First-principles data

| crystal | space group | system | method | remark | result |
|---|---|---|---|---|---|
| CaMg4Sn3 | P4/mmm | neutral vacant Mg site, 32-atom supercell | DFT (r2SCAN) | - | DOS within ~0.4 eV of EF 0.204 states/eV per atom |
| LaZn2In | Pmma | Ge-for-In substitution, on 1 of 8 sublattice sites | BEEF-vdW | - | DOS within ~0.4 eV of EF 0.543 states/eV per atom |
| MgY2AlN | P4/mmm | neutral vacant Y site, 30-atom supercell | HSEsol | - | DOS within ~0.4 eV of EF 0.303 states/eV per atom |
| Cr3Ge | Pm-3n | Ni-for-Ge substitution, on 1 of 8 sublattice sites | DFT (LDA) | - | DOS within ~0.4 eV of EF 0.767 states/eV per atom |
| Ti2GaC MAX phase | - | W-for-Ti substitution, on 1 of 16 sublattice sites | r2SCAN+SOC | - | DOS within ~0.4 eV of EF 0.352 states/eV per atom |
| TiTa2Mo5 | I4/mmm | neutral Mo vacancy (next to 8 Mo), 32-atom cell | DFT (PBEsol) | - | DOS within ~0.4 eV of EF 0.882 states/eV per atom |
| PdCuP2O7 | C2 | - | DFT (PBEsol) | not the ground state | DOS within ~0.4 eV of EF 0.594 states/eV per atom; spin polarization near the Fermi level -5.12 %; maximum site-projected spin moment 0.654 μB |
| CaAgZn4 | F-43m | neutral Ca-on-Ag antisite, 24-atom cell | DFT (LDA) | - | DOS within ~0.4 eV of EF 0.381 states/eV per atom |
| Zr3In2Al | P4/mmm | neutral antisite Al on the Zr sublattice (next to 8 In and 4 Zr), 24-atom supercell | DFT (PBEsol) | - | DOS within ~0.4 eV of EF 0.619 states/eV per atom |
| VW4Ge2Si8 | Fmm2 | - | DFT (r2SCAN) | - | DOS within ~0.4 eV of EF 0.229 states/eV per atom |
| RuB2 | Pmmn | Ti substituting for Ru, 1 in 8 | DFT (r2SCAN) | - | DOS within ~0.4 eV of EF 0.225 states/eV per atom |
| Ca2MgPt4Ge3 | C222 | Cu-for-Pt substitution (site 2 of 3), on 1 of 12 sublattice sites | DFT (r2SCAN) | doubtful: the cells may differ in a second way, such as a distortion that only some of them made, so their differences needn't come from the stated change | DOS within ~0.4 eV of EF 0.470 states/eV per atom |